tantalum(V) nitride in Cmcm, Al at an interstitial site, with Δμ_Al = -2.24 eV relative to the elemental phase; r2SCAN with HSE06 band edges + a hydrogenic model with r2SCAN's band mass (remark: a lower state may be missing; not checked against measurements); formation energy with Fermi level at valence band top (charge +2) -0.71 eV; formation energy with Fermi level at valence band top (charge +1) 1.55 eV; formation energy with Fermi level at valence band top (charge 0) 3.82 eV
ruthenium aluminide in Pm3̄m, [110] compression with full transverse and shear relaxation; r2SCAN (remark: run without spin, though a magnetic state lies lower at the highest stress); transverse strain (perpendicular to the load and to [001], at 0.8% compressive strain) 0.1 %; transverse strain (perpendicular to the load and to [001], at 2% compressive strain) 0.3 %; transverse strain (perpendicular to the load and to [001], at 4% compressive strain) 0.6 %; transverse strain (perpendicular to the load and to [001], at 6% compressive strain) 0.9 %; transverse strain (perpendicular to the load and to [001], at 8% compressive strain) 1.4 %; transverse strain (perpendicular to the load and to [001], at 10% compressive strain) 1.9 %
gaseous InH2(NMe3), name: dihydrido(trimethylamine)indium; ωB97X-D3(BJ); In-H distance (center to ligand) 1.760 Å; In-N distance 2.385 Å; H-In-H angle 119 degrees; H-In-N angle 94 degrees
bare AlN(10-10), In atom (in CH3In; bonded to C, and to 2 N of the surface) of reacted InMe3 (split into CH3In (on N) and 2 × CH3 (on Al)), coverage 1.08 per nm²; PBEsol ΔSCF on r2SCAN+rVV10 geometries (remark: not checked against measurements; other products may be lower); core-level In 3d5/2 binding-energy shift (relative to In bonded to 3 C in gaseous InMe3) -0.33 eV
antipolar orthorhombic (Pbca) ZrO2 with Al on 6.25% of the cation sites, Ga on 6.25% of the cation sites and compensating vacancies on 3.12% of the O sites, stress-free, one quasi-random Zr28Al2Ga2O62 cell; r2SCAN+rVV10; volume per cation site 33.03 Å³
gaseous CuO2⁻, triplet, anion of: copper dioxide; B2GP-PLYP-D3(BJ)//ωB97X-D3(BJ) (remark: the singlet is spin-contaminated, so the true gap is probably about twice this); electronic energy of the singlet relative to the triplet 0.08 eV
amorphous ZrSiO4, one He atom, at one cell's bottleneck, in a ring of 2 Zr, 3 Si and 5 O atoms, centred 1.96 Å from the nearest atom of the undisturbed glass, closest contact He to O 2.18 Å; r2SCAN on r2SCAN+rVV10 geometries (remark: the same calculation in r2SCAN+rVV10 missed its lab check on average over such films; a learned potential made the glass); barrier to permeation (highest point of the easiest path through the glass, relative to the free gas) 0.74 eV; barrier to diffusion (highest point of the easiest path through the glass, relative to the lowest site) 0.69 eV
diamond cubic silicon, pair made of a Pt substitutional and C at an interstitial site, -1 charge state, S = 1/2, symmetry close to Cs; PBEsol on HSE06 geometries (remark: another electronic state than HSE06's); net spin on all the C atoms 0.03 electrons; net spin on all the Pt atoms 0.09 electrons; net spin on all the Si atoms 0.88 electrons
reaction ZnFI(g) + e⁻ → ZnF(g) + I⁻(g); PBE0-D3(BJ)//ωB97X-D3(BJ) (remark: not checked against measurements); thermochemical threshold energy at 0 K 0.26 eV
reaction Nb(CH3)3Cl2(g) + Si3H8(g) → NbSi2(s) + SiCl2(g) + 5/2 H2(g) + 3 CH4(g); optB88-vdW//rev-vdW-DF2 (remark: this method missed its lab check, putting depositions too far uphill); electronic reaction energy -3.07 eV; reaction free energy with each gas at 1 bar (200 °C) -5.16 eV; reaction free energy with each gas at 1 bar (300 °C) -5.60 eV; reaction free energy with each gas at 1 bar (400 °C) -6.03 eV
the gas-phase ion-pair formation e⁻ + Sn(CH2tBu)Cl3 → SnCl3⁻ + CH2tBu⁺ (rearranged) + e⁻; PBE0-D3(BJ)//ωB97X-D3(BJ) (remark: not checked against measurements); thermochemical threshold energy at 0 K 5.21 eV
amorphous InGaZnO_x (In/Ga/Zn molar ratio 1/1/2), Ga atom (neighbours O at 1.83, 1.85 and 1.88 Å; nearest metal Ga at 2.97 Å; 1.94 Å from the defect) with the most spin in its sphere at an O vacancy (charge +1; the missing O was bonded to 1 Ga and 2 Zn; nearest metals Ga at 1.9 Å, Zn at 2.1 Å, Zn at 2.5 Å, Zn at 3.2 Å and Ga at 3.3 Å); HSE06 on r2SCAN geometries (remark: a learned potential made the glass; this form is never the stable one in HSE06); net s spin on the atom (in its PAW sphere) 0.101 electrons; net p spin on the atom (in its PAW sphere) 0.109 electrons; net d spin on the atom (in its PAW sphere) 0.007 electrons
MoOBr4 adsorbed on Si-terminated Mo3Si(110); rev-vdW-DF2 (remark: this method missed its lab check on binding energies); harmonic free energy of adsorption at 10 Pa (200 °C) -2.36 eV; harmonic free energy of adsorption at 10 Pa (300 °C) -2.08 eV; harmonic free energy of adsorption at 10 Pa (400 °C) -1.79 eV
the gas-phase dissociative ionization e⁻ + BiMe2 → BiMe + CH3⁺ + 2 e⁻; CCSD(T)//ωB97X-D3(BJ) (remark: not checked against measurements); thermochemical threshold energy at 0 K 11.51 eV
Ru(EtCp)2 adsorbed on Ru(0001) precovered with 7.5 O per nm², 1.59 nm² cell; RPBE//rev-vdW-DF2 (remark: the same calculation in rev-vdW-DF2 missed its lab check on clean surfaces); adsorption energy (negative if bound) 0.76 eV; change in adsorption energy from the clean surface (positive if weaker) 0.18 eV
OH-terminated amorphous TiO₂ (4.1 OH nm⁻²), reaction O-H* + Hf(NMe2)4 → O-Hf(NMe2)3* + HNMe2 (Hf(NMe2)4 = tetrakis(dimethylamido)hafnium) at a full inhibitor layer of butylphosphonic acid (bound by BuPO3H2 + OH* → PC4H10O3* + H2O; 3.4 per nm²), less one molecule per cell,, 1.46 nm² surface unit cell; rev-vdW-DF2//r2SCAN+rVV10 (remark: not checked against measurements; one patch of a glass that a learned potential made; the reference layer relaxed to a lower form; the separated products may be too high); reaction energy (from the separated reactants to the separated products) 1.00 eV